Calculated properties

formula & system & theory & remark & isotropic ¹³⁹La hyperfine coupling a [MHz] & axial ¹³⁹La hyperfine coupling b (A∥ = a + 2b) [MHz] \\
\hline
hexagonal La$_2$O$_3$ & Ni replacing La (Ni$_\text{La}$), charge -2, spin 1/2, about C1 symmetry, nucleus: La with 7 O at 2.37 to 2.74 Å and 1 Ni at 3.00 Å, 3.0 Å from the atom with the most spin & DD-PBE0 on HSE06 geometries & hardly checked against measurements for such a metal; the isotropic part lacks core polarization & -5.97 & -0.68 \\